Task: estimate the DFT-r2SCAN result for the (100) facet of tetragonal lead iron tantalum oxide (Pb2FeTaO6) [I4/m] (5.6 Å film) (remark: not the ground state).
Answer: highest spin magnetic moment among all atomic sites 3.825 μB

Task: estimate the TASK result for orthorhombic NiTeO4 [Imma] (remark: not the ground state).
Answer: highest spin magnetic moment among all atomic sites 1.677 μB